Calculated properties

reactant complex of the gas-phase protolysis Al(N(CH3)2)3 + CH3OH → Al(N(CH3)2)2(CH3O) + HN(CH3)2, total electron spin 0 by PW6B95-D3(BJ)//ωB97X-D3(BJ) (remark: not checked against measurements) → 298 K enthalpy referenced to the isolated reactants -65.9 kJ mol⁻¹
intermediate in the formation of RhI(CO)₂ and CH₃CHCH₂ from Rh(CH₂CHCH₂)(CO)₂ and HI by vapor-phase protonolysis, singlet, with only the breaking Rh–C and forming Rh–I bonds present among the reacting bonds by r2SCAN-D4//ωB97X-D3(BJ) (remark: not checked against measurements) → 298 K enthalpy referenced to the isolated reactants -35.3 kJ mol⁻¹
reactant complex of the gas-phase abstraction Pt(CH3)2(cod) + H → Pt(CH2)(CH3)(cod) + H2, doublet; cod: 1,5-cyclooctadiene by ωB97M-V//ωB97X-D3(BJ) (remark: not checked against measurements) → 298 K enthalpy referenced to the isolated reactants -92.6 kJ mol⁻¹
reactant-side complex (gas-phase protolysis, MoO₂I₂ + N₂H₄ → MoO₂(NH₂NH)I + HI), total electron spin 0 by PW6B95-D3(BJ)//ωB97X-D3(BJ) (remark: not checked against measurements) → 298 K enthalpy referenced to the isolated reactants -66.6 kJ mol⁻¹
product complex of the gas-phase reaction Si(CH3)3(NHSi(CH3)3) + Si(OH)(OSiH3)3 → Si(CH3)3(OSi(OSiH3)3) + Si(CH3)3(NH2), singlet; second reactant: a molecular model of a lone silanol; surface modeled: silica by r2SCAN-D4//ωB97X-D3(BJ) (remark: not checked against measurements) → 298 K enthalpy referenced to the isolated reactants -90.4 kJ mol⁻¹
an intermediate of the gas-phase insertion ZrCl4 + SiF2 → Zr(SiClF2)Cl3, singlet, with both the old and the new bonds by PBE0-D3(BJ)//ωB97X-D3(BJ) (remark: not checked against measurements) → 298 K enthalpy referenced to the isolated reactants -40.5 kJ mol⁻¹
post-reactive complex in the gas-phase reaction of Al(CH₃)₂Cl with HI to give Al(CH₃)₂I and HCl, total electron spin 0 by r2SCAN-D4//ωB97X-D3(BJ) (remark: not checked against measurements) → 298 K enthalpy referenced to the isolated reactants -14.8 kJ mol⁻¹
gas-phase ligand-exchange intermediate (reactants ScCl₃ + Al(C₂H₅)₃, products Sc(C₂H₅)Cl₂ + Al(C₂H₅)₂Cl), singlet, both breaking and forming bonds present by PBE0-D3(BJ)//ωB97X-D3(BJ) (remark: not checked against measurements) → 298 K enthalpy referenced to the isolated reactants -157.4 kJ mol⁻¹
complexed product pair [AlH(CH₃)₂···Si(CH₃)(OSiH₃)₃] from the reaction of Al(CH₃)₃ with SiH(OSiH₃)₃ in the gas phase, singlet; second reactant: a molecular model of a hydride; surface modeled: silica by PBE0-D3(BJ)//ωB97X-D3(BJ) (remark: not checked against measurements) → 298 K enthalpy referenced to the isolated reactants -91.7 kJ mol⁻¹
the reactant complex of the gas-phase abstraction Ru(PhEt)(chd) + H → Ru(cyclo[C(CH2CH2)CHCHCHCHCH])(chd) + H2, doublet; PhEt: ethylbenzene, chd: 1,3-cyclohexadiene by PBE0-D3(BJ)//ωB97X-D3(BJ) (remark: not checked against measurements) → 298 K enthalpy referenced to the isolated reactants 0.7 kJ mol⁻¹
pre-abstraction complex for MoO₂Br₂ + SiCl₃ → MoO₂Br + SiBrCl₃ (gas phase), S = 1/2 by PBE0-D3(BJ)//ωB97X-D3(BJ) (remark: not checked against measurements) → 298 K enthalpy referenced to the isolated reactants -22.4 kJ mol⁻¹
reactant-side complex (gas-phase insertion, MoCl₅ + SiH₂ → Mo(SiH₂Cl)Cl₄), S = 1/2 by PW6B95-D3(BJ)//ωB97X-D3(BJ) (remark: not checked against measurements) → 298 K enthalpy referenced to the isolated reactants -143.2 kJ mol⁻¹
reactant-side complex in the gas-phase protolytic ligand exchange Zn(C₂H₅)₂ + (CH₃)₂NNH₂ → Zn(CH₃N(CH₃)NH)(C₂H₅) + C₂H₆, total electron spin 0 by ωB97M-V//ωB97X-D3(BJ) (remark: not checked against measurements) → 298 K enthalpy referenced to the isolated reactants -46.6 kJ mol⁻¹
prereaction complex for the ligand exchange InCl₃(g) + SiH₂Cl₂(g) → InHCl₂(g) + SiHCl₃(g), total electron spin 0 by ωB97M-V//ωB97X-D3(BJ) (remark: not checked against measurements) → 298 K enthalpy referenced to the isolated reactants -35.3 kJ mol⁻¹
gas-phase ligand-exchange intermediate (reactants Ta(CH₃)₃Cl₂ + BH₃, products TaH(CH₃)₂Cl₂ + BH₂CH₃), singlet, both breaking and forming bonds present by PW6B95-D3(BJ)//ωB97X-D3(BJ) (remark: not checked against measurements) → 298 K enthalpy referenced to the isolated reactants -86.2 kJ mol⁻¹
reactant complex of the gas-phase oxidative addition Rh(EtCp) + NH3 → RhH(EtCp)(NH2), multiplicity = 3 by r2SCAN-D4//ωB97X-D3(BJ) (remark: not checked against measurements) → 298 K enthalpy referenced to the isolated reactants -119.4 kJ mol⁻¹
post-reaction complex of the ligand exchange Ti(CH₃)Cl₃ + BH₃ → TiHCl₃ + BH₂CH₃ in the gas phase, total electron spin 0 by PW6B95-D3(BJ)//ωB97X-D3(BJ) (remark: not checked against measurements) → 298 K enthalpy referenced to the isolated reactants -173.9 kJ mol⁻¹
reactant complex of the gas-phase oxygen transfer RhCl(CO)2 + N2O → RhOCl(CO)2 + N2, total electron spin 0 by r2SCAN-D4//ωB97X-D3(BJ) (remark: not checked against measurements) → 298 K enthalpy referenced to the isolated reactants -64.8 kJ mol⁻¹
the reactant complex of the gas-phase protolysis CuI + HCOOH → Cu(HCOO) + HI, singlet by PBE0-D3(BJ)//ωB97X-D3(BJ) (remark: not checked against measurements) → 298 K enthalpy referenced to the isolated reactants -110.8 kJ mol⁻¹
the reactant complex of the gas-phase reaction Mo(MeCp)(CO)(NO) + Si(NH2)4 → MoH(NHSi(NH2)3)(MeCp)(CO)(NO), singlet; second reactant: a molecular model of an amino group; surface modeled: silicon nitride by PBE0-D3(BJ)//ωB97X-D3(BJ) (remark: not checked against measurements) → 298 K enthalpy referenced to the isolated reactants -157.9 kJ mol⁻¹
gas-phase ligand-exchange intermediate (reactants NbCl₅ + AlI₃, products NbCl₄I + AlClI₂), singlet, both breaking and forming bonds present by ωB97M-V//ωB97X-D3(BJ) (remark: not checked against measurements) → 298 K enthalpy referenced to the isolated reactants -86.7 kJ mol⁻¹
reactant-side complex (gas-phase insertion, NbBr₅ + SiCl₂ → Nb(SiBrCl₂)Br₄), total electron spin 0 by ωB97M-V//ωB97X-D3(BJ) (remark: not checked against measurements) → 298 K enthalpy referenced to the isolated reactants -63.4 kJ mol⁻¹
the reactant complex of the gas-phase addition MoOCl3 + BH3 → MoH(BH2O)Cl3, doublet by ωB97M-V//ωB97X-D3(BJ) (remark: not checked against measurements) → 298 K enthalpy referenced to the isolated reactants -98.3 kJ mol⁻¹
the product complex of the gas-phase abstraction TiBr4 + CH3 → TiBr3 + CH3Br, doublet by PBE0-D3(BJ)//ωB97X-D3(BJ) (remark: not checked against measurements) → 298 K enthalpy referenced to the isolated reactants -52.0 kJ mol⁻¹